Formula  System  Functional  Remark  Result
wurtzite GaN alloyed with B at 4.17% of the cation sites  (0001) layer biaxially strained by -2%, one Ga46B2N48 quasirandom cell, no configurational averaging  r2SCAN  not checked against measurements  static permittivity perpendicular to c (at fixed strain) 9.18; static permittivity along c (at fixed strain) 10.55
diamond cubic Si  substitutional B impurity neighboring a substitutional Al impurity, most stable geometry for each charge state  HSE06  the pair may not be bound  transition level above valence band (-1/-2) 0.46 eV; pressure coefficient of the transition level's height above the valence band (-1/-2) -7 meV/GPa; pressure coefficient of the transition level's depth below the conduction band (-1/-2) -11 meV/GPa